Simulation summary

With PBEsol, we obtain for A15 Cr₃Ge a formation energy of -0.2 eV/atom.
With r2SCAN, we obtain for Cu2 In2 Pd1 Pt1 Zr2 (P-4m2) (periodic 1/1 multilayer) a volume per atom of 17 Å³ per atom.
Calculations on MoWN2 (P-6m2) (2 + 2 superlattice) with r2SCAN yield a theoretical Eg of 0.0 eV.
Calculations on Ni3 Pt3 Ti4 (C2/m) (periodic 2/2 multilayer) with HSE06 yield a DOS within ~0.4 eV of EF of 0.381 states/eV per atom.
Calculations on MgAgHf2Zr2Pd2 (P4mm) (2 + 2 superlattice) with PET-MAD-S 1.6 (machine-learned potential) yield a formation energy of -0.4 eV/atom.
Calculations on YScTa2Ir4Sb4 (P21) (2 + 2 superlattice) with HSE06 yield a theoretical Eg of 1.5 eV.
Calculations on Ta1 Ti1 (P-6m2) (periodic 1/1 multilayer) with PET-MAD-S 1.6 (machine-learned potential) yield a volume per atom of 18 Å³ per atom.
With SevenNet-0+D3(BJ) (machine-learned potential), we obtain for Ag1 Bi1 S3 Sr1 (P2₁/m) a volume per atom of 24 Å³ per atom.
Calculations on ZnSiAsP (I212121) (1 + 1 superlattice) with r2SCAN yield a volume per atom of 20 Å³ per atom.
With r2SCAN, we obtain for As2 Sc1 Sm1 (R-3m) a total magnetic moment per atom of 1.3 μB/atom.
Calculations on C1 Mo2 (P-3m1) with r2SCAN+SOC yield a DOS within ~0.4 eV of EF of 0.506 states/eV per atom.
With PBEsol, we obtain for Bi1 Co1 Ga1 In1 La1 (Pmmm) (periodic 1/1 multilayer) a theoretical Eg of 0.0 eV.
With MS2, we obtain for a 2D sheet of Ge1 Sb2 Se4 (remark: doubtful: it includes the strain energy of another functional's geometry) a formation energy of -0.2 eV/atom.
Calculations on Al2 S1 Se1 Te1 (Cc) with HSE06 yield a theoretical Eg of 3.3 eV.
With PBEsol, we obtain for Au1 Ge1 In1 Se4 (I-4) a formation energy of -0.3 eV/atom.
Calculations on Ba1 Cu1 Sb1 (P6₃/mmc) with WC yield a formation energy of -0.7 eV/atom.